Compound & Symmetry & System & Theory & Result \\
\hline
rhombohedral B3Cr & R-3m & - & rMS-RPBEl & electronic density of states near the Fermi level (within about 0.2 eV) 0.347 states/eV per atom \\
tetragonal Cd2FeRh4Zn & P4/mmm & on the lattice of FeRh4ZnIn2 & HSE12 & electronic density of states near the Fermi level (within about 0.2 eV) 0.294 states/eV per atom; degree of spin polarisation around E_F -51.00 %; largest atomic spin magnetic moment 3.826 μ_B \\
trigonal AsIn4N2P & P3m1 & - & revTPSS & electronic density of states near the Fermi level (within about 0.2 eV) 0.130 states/eV per atom \\
tetragonal InNb2Ti & P4_2/mmc & - & HISS & electronic density of states near the Fermi level (within about 0.2 eV) 0.889 states/eV per atom \\
tetragonal CoFePd6 & P4/mmm & -2.25% biaxial strain in the (001) plane, other dimensions held & r²SCAN & electronic density of states near the Fermi level (within about 0.2 eV) 0.684 states/eV per atom; degree of spin polarisation around E_F -49.93 %; largest atomic spin magnetic moment 3.544 μ_B; orbital magnetic moment μ_L of the most magnetic species 0.050 μ_B; ΔE vs. the undeformed cell 19.32 meV/atom; average in-plane stress (σ_xx + σ_yy)/2 (tensile > 0) -10.19 GPa \\
tetragonal Ag5SbSn & P4/mmm & - & r²SCAN & electronic density of states near the Fermi level (within about 0.2 eV) 0.284 states/eV per atom \\
monoclinic Al5Ni2Ru3 & P2/m & - & GGA-PBEsol & electronic density of states near the Fermi level (within about 0.2 eV) 0.243 states/eV per atom \\
Ir3Co4Rh & P4mm & - & optPBE-vdW & electronic density of states near the Fermi level (within about 0.2 eV) 1.348 states/eV per atom; degree of spin polarisation around E_F -15.62 %; largest atomic spin magnetic moment 1.710 μ_B \\
monoclinic ClPTa & Cm & -2% biaxial strain in the (001) plane & MS0 & electronic density of states near the Fermi level (within about 0.2 eV) 0.342 states/eV per atom \\
rhombohedral C4MoNb2Zr & R-3m & - & TASK & electronic density of states near the Fermi level (within about 0.2 eV) 0.337 states/eV per atom \\
tetragonal InLa2Pt4Si3 & P-4m2 & +1% biaxial strain in the (001) plane & TASK & electronic density of states near the Fermi level (within about 0.2 eV) 0.423 states/eV per atom \\
Ca2Ni2Cu & Immm & - & rMS-RPBEl & electronic density of states near the Fermi level (within about 0.2 eV) 0.477 states/eV per atom \\
orthorhombic Ge2TaTi2V & Immm & - & GGA-PBEsol & electronic density of states near the Fermi level (within about 0.2 eV) 0.556 states/eV per atom \\
MnP-type PdSn & - & +1.5% uniaxial strain along [100], other dimensions held & GGA-PBEsol & electronic density of states near the Fermi level (within about 0.2 eV) 0.244 states/eV per atom; ΔE vs. the undeformed cell 2.096 meV/atom; uniaxial stress σ (positive in tension) 2.399 GPa \\
tetragonal Te4V5 & I4/m & - & GGA-PBEsol & electronic density of states near the Fermi level (within about 0.2 eV) 0.685 states/eV per atom; degree of spin polarisation around E_F -3.15 %; largest atomic spin magnetic moment 0.102 μ_B \\
trigonal Cu3Ti2W2 & P3m1 & - & r2SCAN+SOC & electronic density of states near the Fermi level (within about 0.2 eV) 0.764 states/eV per atom \\
tetragonal Mo5Ti3 & P4/mmm & on the lattice of Ti3Co5 & LDA & electronic density of states near the Fermi level (within about 0.2 eV) 0.794 states/eV per atom \\
orthorhombic CaGaIr2Y & Imm2 & - & GGA-PBEsol & electronic density of states near the Fermi level (within about 0.2 eV) 0.539 states/eV per atom; shear modulus (VRH average) 45.68 GPa; Young's modulus (Voigt–Reuss–Hill average) 121.4 GPa; Poisson's ratio (Hill) 0.329; longitudinal wave speed c_L in a polycrystal 4.276 km s⁻¹; polycrystalline shear wave velocity 2.157 km s⁻¹ \\
orthorhombic IrRhV2 & Cmmm & +5.4% shear strain between [100] and [001] & LDA & electronic density of states near the Fermi level (within about 0.2 eV) 0.758 states/eV per atom \\
orthorhombic Co2Fe3MnPd2 & Amm2 & at 15 GPa & r²SCAN & electronic density of states near the Fermi level (within about 0.2 eV) 0.723 states/eV per atom; degree of spin polarisation around E_F -67.04 %; largest atomic spin magnetic moment 3.375 μ_B \\
rhombohedral MgOSc2 & R-3m & - & r2SCAN+rVV10 & electronic density of states near the Fermi level (within about 0.2 eV) 0.595 states/eV per atom; mean Fermi velocity ⟨v_F⟩ 2.922 10⁵ m/s \\
orthorhombic La2LiNiSi4 & Amm2 & - & MVS & electronic density of states near the Fermi level (within about 0.2 eV) 0.274 states/eV per atom \\
rhombohedral BMo2Sn & R3m & on the lattice of Mo2SnC & r²SCAN & electronic density of states near the Fermi level (within about 0.2 eV) 0.567 states/eV per atom; mean Fermi velocity ⟨v_F⟩ 4.229 10⁵ m/s \\
tetragonal Ba2FePbS6 & P4/mmm & - & GGA-PBEsol & electronic density of states near the Fermi level (within about 0.2 eV) 0.658 states/eV per atom; degree of spin polarisation around E_F -23.95 %; largest atomic spin magnetic moment 2.744 μ_B \\
rhombohedral GeSiSn2 & R-3m & -1.2% biaxial strain in the (11-20) plane & r²SCAN & electronic density of states near the Fermi level (within about 0.2 eV) 0.112 states/eV per atom; average in-plane stress (σ_xx + σ_yy)/2 (tensile > 0) -1.306 GPa \\
monoclinic ReS4V & Cm & at 4 GPa & MVS & electronic density of states near the Fermi level (within about 0.2 eV) 0.342 states/eV per atom \\
tetragonal AlCa5Pb4 & P4/mmm & - & r²SCAN & electronic density of states near the Fermi level (within about 0.2 eV) 0.365 states/eV per atom \\
monoclinic B4N2PSb & Cm & - & r2SCAN-L & electronic density of states near the Fermi level (within about 0.2 eV) 0.143 states/eV per atom \\
Sr2Mg2AgAu3Zn2 & C2 & - & v2-sregTM & electronic density of states near the Fermi level (within about 0.2 eV) 0.460 states/eV per atom \\
orthorhombic GaMn4Zn & Cmmm & - & optB88-vdW & electronic density of states near the Fermi level (within about 0.2 eV) 0.932 states/eV per atom \\
MgZrCd & P4/nmm & - & rSCAN & electronic density of states near the Fermi level (within about 0.2 eV) 0.555 states/eV per atom \\
Pt4CuAl3 & Pmmm & at 1.5 GPa & HSE12s & electronic density of states near the Fermi level (within about 0.2 eV) 0.195 states/eV per atom \\